{"formula": "free-standing (0001) film of 6 cation layers cut from hexagonal (P-3m1) La2O3", "case": "indexed on a 3.9 × 3.9 × 6.1 Å cell, 2×2 cell, bare, doped with 2 N for O and 1 O vacancy per 53 Å² cell, dopants in the outermost cation layer", "xc": "r2SCAN+rVV10", "remark": "not checked against measurements; the k-mesh can miss a band edge", "ionisation energy (face near the dopants) [eV]": 4.12, "ionisation energy (far face) [eV]": 4.39, "electron affinity (face near the dopants) [eV]": 2.14, "electron affinity (far face) [eV]": 2.42, "calculated band gap (counting any surface states) [eV]": 1.98}
{"formula": "slab model of the orthorhombic Pca21 Hf0.5Zr0.5O2 (010) surface (free-standing, 6 cation layers)", "case": "polar axis c, Hf and Zr in alternate planes, 2×1 cell, bare, doped with 1 Si for Hf per 53 Å² cell, dopants in the middle layers", "xc": "r2SCAN+rVV10", "remark": "not checked against measurements; the k-mesh can miss a band edge", "ionisation energy (face with the higher vacuum level) [eV]": 8.15, "ionisation energy (face with the lower vacuum level) [eV]": 7.97, "electron affinity (face with the higher vacuum level) [eV]": 4.29, "electron affinity (face with the lower vacuum level) [eV]": 4.11, "calculated band gap (counting any surface states) [eV]": 3.86}
{"formula": "substrate-free ZrO2 film 6 cation layers thick, cut parallel to the (001) plane of the monoclinic P21/c crystal", "case": "unpassivated slab, 2×1 in-plane supercell, 1 Hf in place of Zr per 54 Å², dopants in the outermost cation plane", "xc": "one-shot HSE06 on r2SCAN+rVV10 orbitals and geometries", "remark": "not checked against measurements; the k-mesh can miss a band edge", "ionisation energy (face near the dopants) [eV]": 8.89, "ionisation energy (far face) [eV]": 8.85, "electron affinity (face near the dopants) [eV]": 3.40, "electron affinity (far face) [eV]": 3.36, "calculated band gap (counting any surface states) [eV]": 5.49}
{"formula": "slab model of the orthorhombic Pca21 ZrO2 (111) surface (free-standing, 6 cation layers)", "case": "P along c, 1 × (+OH⁻ positive face, +H⁺ negative face), 2 Gd-for-Zr substitution and 1 V_O per 46 Å² surface cell, dopants in the first cation layer at the P-head face", "xc": "r2SCAN+rVV10", "remark": "not checked against measurements; includes a lasting rearrangement of the host; sensitive to the arrangement of H; the k-mesh can miss a band edge; 4f levels left out", "ionisation energy (polarization's positive face) [eV]": 5.95, "ionisation energy (polarization's negative face) [eV]": 6.31, "electron affinity (polarization's positive face) [eV]": 1.66, "electron affinity (polarization's negative face) [eV]": 2.02, "calculated band gap (counting any surface states) [eV]": 4.29}
{"formula": "free-standing TiO2 in the rutile structure (P42/mnm, (110) slab, thickness = 6 cation layers)", "case": "2×1 cell, bare, 2 Nd on Ti sites and 1 O vacancy per 38 Å² cell, dopants in the outermost cation layer", "xc": "r2SCAN+rVV10", "remark": "not checked against measurements; the k-mesh can miss a band edge; 4f levels left out", "ionisation energy (face near the dopants) [eV]": 7.60, "ionisation energy (far face) [eV]": 7.51, "electron affinity (face near the dopants) [eV]": 5.38, "electron affinity (far face) [eV]": 5.30, "calculated band gap (counting any surface states) [eV]": 2.22}
{"formula": "slab model of the orthorhombic Pca21 HfO2 (011) surface (free-standing, 8 cation layers)", "case": "polar axis along c, 1×2 cell, OH⁻ added to the positive face and H⁺ to the negative face, 1 of each per 74 Å² cell", "xc": "one-shot HSE06 on r2SCAN+rVV10 orbitals and geometries", "remark": "not checked against measurements; sensitive to the arrangement of H; the k-mesh can miss a band edge", "ionisation energy (polarization's positive face) [eV]": 6.95, "ionisation energy (polarization's negative face) [eV]": 7.33, "electron affinity (polarization's positive face) [eV]": 1.79, "electron affinity (polarization's negative face) [eV]": 2.18, "calculated band gap (counting any surface states) [eV]": 5.16}
{"formula": "Pbcn SnO2 (100) slab model (α-PbO2 prototype, 2 cation layers, no substrate)", "case": "4.7 x 5.7 x 5.2 Å reference cell for hkl, uncovered surfaces", "xc": "r2SCAN+rVV10", "remark": "not checked against measurements; the k-mesh can miss a band edge", "ionisation energy (mean of both faces) [eV]": 8.24, "electron affinity (mean of both faces) [eV]": 6.35, "calculated band gap (counting any surface states) [eV]": 1.89}
{"formula": "substrate-free Hf0.5Zr0.5O2 film 6 cation layers thick, cut parallel to the (001) plane of the monoclinic P21/c crystal", "case": "Hf and Zr alternating by plane, 2×1 in-plane cell, bare surfaces, substitutional Sr on Hf (1) and O vacancies (1) per 53 Å² cell, dopants in the outermost cation layer at the face with the lower undoped vacuum level", "xc": "one-shot HSE06 on r2SCAN+rVV10 orbitals and geometries", "remark": "not checked against measurements; includes a lasting rearrangement of the host; the k-mesh can miss a band edge", "ionisation energy (face with the higher vacuum level before doping) [eV]": 8.73, "ionisation energy (face with the lower vacuum level before doping) [eV]": 6.96, "electron affinity (face with the higher vacuum level before doping) [eV]": 3.84, "electron affinity (face with the lower vacuum level before doping) [eV]": 2.07, "calculated band gap (counting any surface states) [eV]": 4.89}
{"formula": "slab model of the orthorhombic Pca21 HfO2 (100) surface (free-standing, 6 cation layers)", "case": "polar axis along c, 1×2 supercell, clean surfaces, 2 Nd substituting for Hf in the second cation layer, 1 O vacancy, both per 51 Å² supercell", "xc": "one-shot HSE06 on r2SCAN+rVV10 orbitals and geometries", "remark": "not checked against measurements; the doped film is only metastable; the k-mesh can miss a band edge; 4f levels left out", "ionisation energy (face near the dopants) [eV]": 7.49, "ionisation energy (far face) [eV]": 8.45, "electron affinity (face near the dopants) [eV]": 3.00, "electron affinity (far face) [eV]": 3.96, "calculated band gap (counting any surface states) [eV]": 4.49}
{"formula": "a free-standing (101) film of 6 cation layers cut from tetragonal (P42/nmc) Hf0.5Zr0.5O2", "case": "indexed on a 3.6 × 3.6 × 5.2 Å cell, Hf and Zr in alternate planes, bare, doped with 1 Mg for Hf and 1 O vacancy per 45 Å² cell, dopants in the outermost cation layer", "xc": "one-shot HSE06 on r2SCAN+rVV10 orbitals and geometries", "remark": "not checked against measurements; the doped film is only metastable; the k-mesh can miss a band edge", "ionisation energy (face near the dopants) [eV]": 7.26, "ionisation energy (far face) [eV]": 7.48, "electron affinity (face near the dopants) [eV]": 2.04, "electron affinity (far face) [eV]": 2.26, "calculated band gap (counting any surface states) [eV]": 5.22}
{"formula": "a free-standing (100) film of 6 cation layers cut from β (C2/m) Ga2O3", "case": "indexed on a 12.2 × 3.0 × 5.8 Å cell, 2×1 cell, bare, doped with 1 Sn for Ga and 1 N for O per 35 Å² cell, dopants in the outermost cation layer", "xc": "one-shot HSE06 on r2SCAN+rVV10 orbitals and geometries", "remark": "not checked against measurements; the k-mesh can miss a band edge", "ionisation energy (face near the dopants) [eV]": 7.03, "ionisation energy (far face) [eV]": 6.93, "electron affinity (face near the dopants) [eV]": 4.25, "electron affinity (far face) [eV]": 4.15, "calculated band gap (counting any surface states) [eV]": 2.78}
{"formula": "a free-standing (-111) film of 6 cation layers cut from monoclinic (P21/c) ZrO2", "case": "with 2 H2O taken up on each face, doped with 1 Ti for Zr per 44 Å² cell, dopants in the middle layers", "xc": "r2SCAN+rVV10", "remark": "not checked against measurements; sensitive to the arrangement of H; the k-mesh can miss a band edge", "ionisation energy (face with the higher vacuum level) [eV]": 6.62, "ionisation energy (face with the lower vacuum level) [eV]": 6.54, "electron affinity (face with the higher vacuum level) [eV]": 3.19, "electron affinity (face with the lower vacuum level) [eV]": 3.11, "calculated band gap (counting any surface states) [eV]": 3.43}